Computed values

compound	space group	system	theory	result
L12 MnNi3	Pm-3m, cubic	Pd replacing Ni, substituted fraction x = 1/24	DFT-PBEsol	density of states N(E) averaged over approximately EF ± 0.4 eV 1.143 states/eV per atom; degree of spin polarisation around EF 15.76 %; M_tot per cell 37.16 μ_B; maximum atom-resolved spin moment 3.112 μ_B
NbCuAl	I4mm, tetragonal	neutral Nb vacancy defect, periodic cell with 27 atoms	r2SCAN+SOC	density of states N(E) averaged over approximately EF ± 0.4 eV 0.416 states/eV per atom
La2YPt2	P4/mbm, tetragonal	-	v2-sregTM	density of states N(E) averaged over approximately EF ± 0.4 eV 0.977 states/eV per atom
Sn4Te5	P-3m1	-	v2-sregTM	density of states N(E) averaged over approximately EF ± 0.4 eV 0.482 states/eV per atom